[r2SCAN meta-GGA] monoclinic Cd4HgS4Te(010) (space group Cm), 4.2-Å-thick slab: surface energy = 0.3 J/m²
[SevenNet-l3i5 (machine-learned potential)] Zn6Te5Se (space group I222): K_0 = 52 GPa
[rev-vdW-DF2] monoclinic palladium nickel selenide PdNi2Se2 (space group C2/m), neutral missing Pd atom (VPd) (site 1 of 3), 40 atoms per supercell: mean density of states in a window of roughly ±0.4 eV centred on E_F = 0.814 states/eV per atom
[r2SCAN+D3(BJ)] Zr3NbTe8 (space group R-3m), sheet, 1 layer (remark: doubtful): mean density of states in a window of roughly ±0.2 eV centred on E_F = 0.237 states/eV per atom
[PET-OMat-S (machine-learned potential)] orthorhombic niobium vanadium molybdenum silicide NbV3Mo2Si2 (space group Pmm2): ΔH_f = -0.4 eV/atom
[BEEF-vdW] orthorhombic Ti-Ni compound Ti2Ni3(001) (space group Cmcm), 8.5-Å-thick slab: vacuum work function = 4.4 eV
[PET-OMat-S (machine-learned potential)] monoclinic hafnium selenide Hf3Se4 (space group C2/m): ΔH_f = -1.2 eV/atom
[r2SCAN meta-GGA] rhombohedral zirconium chromium selenide Zr3CrSe6 (space group R-3), Hf substituting for Zr (HfZr) (site 2 of 2), 1/9 substitution: mean density of states in a window of roughly ±0.4 eV centred on E_F = 0.430 states/eV per atom, spin polarization near the Fermi level = 7.26 %, total spin moment per cell = 12.65 μ_B, largest local spin magnetic moment μ_spin = 3.766 μ_B
[optB88-vdW] triclinic WTlOBr4 (space group P-1): mean density of states in a window of roughly ±0.4 eV centred on E_F = 0.582 states/eV per atom
[DFT (PBEsol)] tetragonal hafnium silicide Hf2Si (space group I4/mcm), Cd substituting for Si (CdSi), Cd doping level: 12.5%: mean density of states in a window of roughly ±0.4 eV centred on E_F = 0.605 states/eV per atom
[OFR2] NiAs-type AlAs (space group P63/mmc): mean density of states in a window of roughly ±0.4 eV centred on E_F = 0.209 states/eV per atom
[HSE06 hybrid DFT] MgZn5S4Se2 (space group Cm), neutral Se-on-Zn antisite (site 5 of 5), 24-atom cell, from the pure elements (remark: doubtful: it includes the strain energy of another functional's geometry): formation enthalpy = 4.3 eV
[r2SCAN meta-GGA] tetragonal scandium cobalt aluminum germanide Sc2CoAl4Ge2(100) (space group I4/mmm), 4.0-Å-thick slab: surface energy = 1.5 J/m²
[DFT (PBEsol)] orthorhombic scandium gallium germanide Sc4Ga3Ge (space group Pmm2), Si substituting for Ga (SiGa) (site 1 of 3), 1/12 substitution: ΔE_sub = -0.6 eV
[HSE06 hybrid DFT] rhombohedral MgSnGe2O6 (space group R3), 2D sheet, thickness of 3 layers: calculated E_g = 4.0 eV
[HSEsol] cubic barium titanium iron oxide Ba2TiFeO6 (space group Fm-3m): largest local spin magnetic moment μ_spin = 3.797 μ_B
[DFT-LDA] trigonal gallium aluminum phosphide Ga3AlP4 (space group P3m1), Ni substituting for Al (NiAl) (site 1 of 2), 1/6 substitution: total spin moment per cell = 0.974 μ_B, largest local spin magnetic moment μ_spin = 0.428 μ_B
[DFT (PBEsol)] orthorhombic SrAg2GeS4(001) (space group I222), 7.6-Å-thick slab: ionisation energy = 5.4 eV
[HSE06 hybrid DFT] orthorhombic titanium molybdenum carbide Ti3MoC3(001) (space group Cmcm), 8.6-Å-thick slab (remark: doubtful: it includes the strain energy of another functional's geometry): surface energy = 1.8 J/m²
[HSE06 hybrid DFT] monoclinic Ga2S3, Ta substituting for Ga (TaGa) (site 2 of 2), 1/12 substitution: calculated largest energy gap near the Fermi level = 1.318 eV, calculated E_LUMO − E_HOMO = 1.249 eV, total spin moment per cell = 2 μ_B, largest local spin magnetic moment μ_spin = 0.952 μ_B; vs measured: undoped Ga2S3 (Cc): band gap 3.4 eV
[r2SCAN meta-GGA] rhombohedral Ba-Ir compound BaIr (space group R-3m), neutral missing Ir atom (VIr), 28 atoms per supercell: largest local spin magnetic moment μ_spin = 0.519 μ_B
[r2SCAN meta-GGA] hexagonal La-Y-Sc compound LaYSc6 (space group P-6m2): lattice parameter a = 6.872 Å, cell parameter along the c axis = 5.366 Å
[r2SCAN+rVV10] Pb4SnSe5 (space group C2/m), (100) surface, 12.4 Å film: surface energy = 0.5 J/m²
[HISS] tetragonal NaHgPS4(100) (space group I-4), 12.7-Å-thick slab (remark: doubtful: the cells may differ in a second way, such as a distortion that only some of them made, so their differences needn't come from the stated change): calculated E_g = 3.8 eV
[r2SCAN meta-GGA] monoclinic BiTeS(010) (space group C2/m), 6.4-Å-thick slab (remark: doubtful: it includes the strain energy of another functional's geometry): surface energy = 0.4 J/m²
[r2SCAN meta-GGA] tetragonal yttrium iridium germanide YIr4Ge6 (space group I-42m): ΔH_f = -0.5 eV/atom
[HSE12] orthorhombic nickel copper germanide Ni5CuGe2 (space group Pbam), neutral missing Cu atom (VCu), 32 atoms per supercell: mean density of states in a window of roughly ±0.4 eV centred on E_F = 0.262 states/eV per atom
[HSE06 hybrid DFT] triclinic magnesium bismuth oxide MgBi4O8 (space group P-1), F substituting for O (FO) (next to 3 Bi), F doping level: 6.25% (remark: doubtful): calculated largest energy gap near the Fermi level = 0.798 eV
[r2SCAN meta-GGA] TiVMo6 (space group P4/mmm), Zr substituting for V, 1 in 4: lattice parameter a = 4.444 Å, cell parameter along the c axis = 6.285 Å, average distance from the dopant site to its 8 nearest neighbors = 2.768 Å, relative change in volume per atom = 1.513 %
[optB88-vdW] trigonal palladium cobalt nickel germanide PdCo2NiGe2 (space group P3m1), Mn substituting for Ni (MnNi), 1/6 substitution (remark: doubtful): total spin moment per cell = 5.605 μ_B
[r2SCAN+rVV10] palladium chloride PdCl2, neutral missing Pd atom (VPd) in a sheet, 36 atoms per supercell: total spin moment per cell = 2 μ_B, largest local spin magnetic moment μ_spin = 0.473 μ_B
[HSE06 hybrid DFT] tetragonal indium gallium arsenide InGaAs2(100) (space group P-4m2), 10.4-Å-thick slab: calculated E_g = 1.3 eV; vs measured: Ga0.5In0.5As (alloy, F-43m): band gap 0.72 eV (polycrystal, 300 K, direct, n = 5e16 to 2.5e18 cm-3, photoconductivity)